First-principles data

We ran r²SCAN on Sc segregated at the Σ9 (221)[1-10] symmetric tilt grain boundary in bcc Mo (one solute atom per 0.89 nm²) (remark: only its sign was checked against measurements) and found that its Rice-Wang change in cleavage work per impurity atom (negative when embrittling), impurity left in place on cleavage is 0.04 eV and its Δ(2γ_int), solute left at its as-cleaved site is 0.01 J/m².